Within DFT-r2SCAN, TiV5Mo2 (I4/mmm) is found to have an E_f of -0.04 eV per atom.
FePdPt4P (P4/mmm) was studied in DFT-r2SCAN, where its E_f equals -0.40 eV per atom.
FrScCr2O8 (P-3) was studied in r2SCAN+U, where its E_f equals -2.30 eV per atom.
Within DFT-r2SCAN, MgPdSi (P21/c) is found to have an E_f of -0.55 eV per atom.
DyErO2S (P3m1) was studied in DFT-r2SCAN, where its E_f equals -3.57 eV per atom.
AgTh2(PO4)3 (Cc) was studied in DFT-r2SCAN, where its E_f equals -2.92 eV per atom.
Within DFT-r2SCAN, Ru2WGa (P4/mmm) is found to have an E_f of -0.21 eV per atom.
Within DFT-r2SCAN, YMn4B4 (P2/c) is found to have an E_f of -0.37 eV per atom.